First-principles data

H-passivated Si(100)-2×1 with each dimer atom bonded to one H, reaction Si-H* + Hf(MeCp)2Me(OMe) → Si-OMe* + HfH(MeCp)2Me (Hf(MeCp)2Me(OMe) = methoxo(methyl)bis(methylcyclopentadienyl)hafnium), simulation cell cross-section 1.18 nm² by r²SCAN+rVV10 → length of the new Si-O bond in the product 1.65 Å
isolated neutral Li–Cl diatomic system, lowest state found, classical two-body scattering using the repulsive portion of V(R), COM collision energy by scalar-relativistic ωB97M-V (remark: not checked against measurements) → momentum-transfer cross section (at 100 eV) 1.49 Å², momentum-transfer cross section (at 300 eV) 0.693 Å², momentum-transfer cross section (at 1000 eV) 0.260 Å², momentum-transfer cross section (at 3000 eV) 0.0815 Å²
unpassivated, adsorbate-free Ge(001) surface, 2×1, reaction GeCl2(g) → GeCl2* (addition to dangling bonds; the Ge atom bridges the two sites) at neighbouring atoms of two dimers in one row (bare Ge and bare Ge), periodic surface cell, 2.56 nm² by rev-vdW-DF2//r²SCAN+rVV10 (remark: not checked against measurements) → reaction energy (from the separated reactants to the product) -1.26 eV
Ir (Fm-3m), intrinsic stacking fault on (111), 2% in-plane biaxial tension (strain) by RPBE on r²SCAN geometries (remark: not checked against measurements) → fault energy 307 mJ/m²
*CHCHCHCCH → *CHCHCHC + *CH on the Si-terminated (111) facet of CoSi<sub>2</sub> by rev-vdW-DF2 (remark: not checked against measurements) → reaction energy (each species adsorbed separately) 1.52 eV
non-crystalline In–Ga–Zn oxide with [In]:[Ga]:[Zn] = 4:2:3, O atom (bonded to 3 In; 2.89 Å from the defect) at interstitial H (charge +1; as a hydroxyl; nearest metals Zn at 2.4 Å, In at 2.4 Å, In at 2.7 Å, In at 2.8 Å and In at 3.0 Å) by LAK on r²SCAN geometries (remark: such values missed their lab check; a learned potential made the glass) → quadrupole coupling C_Q of ¹⁷O 3.58 MHz
otherwise H-covered 4H-SiC(000-1) with bilayer steps, reaction BH3(g) → BH2* + H* (dissociative adsorption; BH2 goes to the C atom and H to the Si atom) at an atom of a step's edge and a top atom bonded to it (bare Si and bare C), 2.62 nm² cell by transition-state theory on rev-vdW-DF2//r²SCAN+rVV10 (remark: r2SCAN+rVV10 missed its lab check on barriers) → log10 of the rate constant of crossing the barrier in s⁻¹ (from the adsorbed state, 1100 °C) 12.2, log10 of the rate constant of crossing the barrier in s⁻¹ (from the adsorbed state, 1350 °C) 12.3, log10 of the rate constant of crossing the barrier in s⁻¹ (from the adsorbed state, 1600 °C) 12.3
Al(dmap)(CH3)2 adsorbed on Ni(111), dmap: 1-dimethylamino-2-propoxide by rev-vdW-DF2 → zero-point energy change on adsorption 0 eV, net Bader charge on the adsorbate 0.03 e, work function change on adsorption (one adsorbate per 1.32 nm²) -1.54 eV, highest harmonic wavenumber of the adsorbate 3043 cm-1
extra O atom at an interstitial site in an Mo(110)/a-Al<sub>2</sub>O<sub>3</sub>/Mo(110) sandwich, interface 1, 2.1 Å from the electrode's surface plane, 8.9×10¹³ /cm² by HSE06 hybrid DFT (remark: one site in one model; not checked against measurements) → formation energy at the electrode's Fermi level (against O2 molecules) -4.15 eV
Al<sub>2</sub>O<sub>3</sub> on Si<sub>3</sub>N<sub>4</sub> (both amorphous), N atom (bonded to 2 Si at 1.71 to 1.73 Å and 1 Al at 1.89 Å; 0.2 Å into the amorphous Al2O3 from the interface) in a stack by r²SCAN ΔSCF on HSE06 geometries (remark: atoms' shifts narrowly missed their lab check; one small model of the interface; the band offset between the layers probably has the wrong sign) → core-level N 1s binding-energy shift (relative to the mean line inside the amorphous Si3N4) -0.38 eV
polar orthorhombic Hf<sub>0.5</sub>Zr<sub>0.5</sub>O<sub>2</sub> (space group 29) with cation-site Cd at 3.12% and compensating O vacancies on 1.56% of the O sublattice, relaxed lattice parameters and positions (zero stress), one Zr<sub>16</sub>Hf<sub>15</sub>CdO<sub>63</sub> SQS, no configurational averaging by HSE06 hybrid DFT (remark: not checked against measurements) → mean optical permittivity 4.53
SiH(CH<sub>3</sub>)<sub>3</sub> + HI → SiHI(CH<sub>3</sub>)<sub>2</sub> + CH<sub>4</sub> (gas-phase protonolysis) by ωB97X-D3(BJ) → activation entropy at 298 K and 1 bar (from separated reactants, singlet path) -136.5 J/(mol K), zero-point contribution to the activation enthalpy (from separated reactants, singlet path) 9.0 kJ/mol
B1-phase Ga<sub>0.75</sub>Sc<sub>0.25</sub>N with Lu occupying 16.7% of cation sites, relaxed lattice parameters and positions (zero stress), one Ga<sub>28</sub>Sc<sub>12</sub>Lu<sub>8</sub>N<sub>48</sub> SQS, no configurational averaging by r²SCAN+rVV10 → effective coordination number of Ga 5.6, mean bond length of Ga 2.139 Å, effective coordination number of Sc 5.9, mean bond length of Sc 2.215 Å, effective coordination number of Lu 5.9, mean bond length of Lu 2.269 Å
180° domain wall on the (11-20) plane in wurtzite AlN, armchair-type inversion domain boundary, (0001) biaxial strain +2% by HSE06 on r²SCAN+rVV10 geometries (remark: not checked against measurements; small changes of the gap are unreliable) → computed band gap (of a single domain, on the supercell's k-mesh) 5.20 eV, computed band gap (with the walls, on the supercell's k-mesh) 5.08 eV, valence band edge relative to a single domain's 0.09 eV, conduction band edge relative to a single domain's -0.03 eV
H atom transfer from adsorbed SiHI<sub>3</sub> to the Si-terminated Mo<sub>3</sub>Si(110) surface, leaving SiI<sub>3</sub>* by harmonic transition-state theory on optB88-vdW//rev-vdW-DF2 (remark: the same calculation in rev-vdW-DF2 missed its lab check on barriers; it probably has a faster way to split; only an estimate, as no saddle converged) → log10 of the forward rate constant in s⁻¹ (200 °C) 3.9, log10 of the forward rate constant in s⁻¹ (300 °C) 5.5, log10 of the forward rate constant in s⁻¹ (400 °C) 6.6, log10 of the backward rate constant in s⁻¹ (300 °C, per site at unit coverages) 5.1, log10 of the reaction probability per collision from the gas (300 °C) 0.0
the gas-phase reaction MoH2Cp2 → MoHCp2 + H by RPBE//PBE0-D3(BJ) (remark: not checked against measurements) → reaction enthalpy at 298 K 259.6 kJ/mol
unmodified (-111) face of monoclinic-phase HfO<sub>2</sub>, etch step *Hf + *OH + HCl(g) → *Hf-Cl + H2O(g) (HCl turning OH into H2O; once the site has reacted with 1 HCl), 1.31 nm^2 surface supercell by rev-vdW-DF2//r²SCAN+rVV10 (remark: not checked against measurements; a barrierless path may exist; other bonds change too) → overall barrier (largest rise from any state to a later one, desorption included) 0.60 eV
the gas-phase protolysis Rh(acac)3 + HCl → Rh(acac)2Cl + Hacac, Hacac: acetylacetone (enol), acac: acetylacetonate by ωB97X-D3(BJ) → reaction entropy at 298 K and 1 bar 58.9 J/(mol K), zero-point contribution to the reaction enthalpy 9.1 kJ/mol
reaction Rh(acac)3* → Rh(CH3C(O)CHC(CH2)O)(acac)2* + H* on Rh(111) precovered with 3.8 CO per nm², 1.57 nm² cell, acac: acetylacetonate by optB88-vdW//rev-vdW-DF2 (remark: the same calculation in rev-vdW-DF2 missed its lab check on clean surfaces' barriers; the barrier may be too high, as the path starts above the reactants' lowest state; any barrier to entering the layer is left out) → energy of the transition state relative to the gas-phase reactant -2.64 eV
surface reaction AlBr<sub>2</sub>Cl* → AlBrCl* + Br* on the Al-terminated γ-TiAl(110) surface by rev-vdW-DF2 (remark: this method puts whole depositions too far uphill) → reaction energy (each species adsorbed separately) 0.07 eV
monoclinic ZrO<sub>2</sub> (P2<sub>1</sub>/c), Ge<sub>Zr</sub>, net magnetization 1 μB (q = +1), 0 μB (q = 0) by HSE06 hybrid DFT (remark: such energies were too low in their lab check) → vertical emission energy if radiative (electron capture at charge +1) 3.44 eV
dissociative electron capture by gaseous ScCl<sub>2</sub>I to give ScCl<sub>2</sub>⁻ and atomic iodine by r²SCAN-D4//ωB97X-D3(BJ) (remark: not checked against measurements) → thermochemical threshold energy at 0 K 2.37 eV
gas-phase reaction Ga(NEtMe)3 → GaH(NEtMe)2 + MeN=CHMe by transition-state theory on PBE0-D3(BJ) (remark: not checked against measurements) → log10 of the high-pressure rate constant in s⁻¹ (200 °C) -5.0, log10 of the high-pressure rate constant in s⁻¹ (300 °C) -1.9, log10 of the high-pressure rate constant in s⁻¹ (400 °C) 0.3
Mo_6/1T-PtSe<sub>2</sub> (monolayer), most stable cluster geometry obtained, surface reaction not included by HSE06+D3(BJ)//r²SCAN+rVV10 (remark: the same calculation in r2SCAN+rVV10 missed its lab check; a larger cell may hold a lower, longer shape; rests on an intact structure that is metastable against reacting with the surface; the program warned about an electronic state) → binding energy per atom against isolated adatoms (positive if bound) 1.72 eV